Computed values

Formula	Case	Method	Remark	Result
Ga-vacancy defect near the interface of a pseudomorphically strained In0.5Ga0.5As epilayer on InP(001)	2.3 Å into the In0.5Ga0.5As from interface 1, at a site bonded to 4 As	DFT-HSE06	one site in one model; one charge is only metastable; the defect moves or rebonds away from this site; not converged with the cell's size; this method missed its lab check; includes rebonding	ε_vert(0→-1) − E_VBM(In0.5Ga0.5As) 0.99 eV; reorganisation energy released in charge state -1 after vertical charge transition from 0 0.26 eV; ε_vert(-1→0) − E_VBM(In0.5Ga0.5As) 0.20 eV; reorganisation energy released in charge state 0 after vertical charge transition from -1 0.53 eV; mass-weighted distortion ΔQ (0/-1) 10.3 amu^½ Å
Ga vacancy near the Al2O3/In0.5Ga0.5As(001) (As-terminated) interface	5.4 Å into the In0.5Ga0.5As from interface 1, the upper As-terminated (001) face of In0.5Ga0.5As against Al2O3, at a site bonded to 4 As	DFT-HSE06	one site in one model; a metastable level; the defect moves or rebonds away from this site; this method missed its lab check	ε_vert(+2→+3) − E_VBM(In0.5Ga0.5As) -0.28 eV; reorganisation energy released in charge state +3 after vertical charge transition from +2 0.41 eV; mass-weighted distortion ΔQ (+3/+2) 8.8 amu^½ Å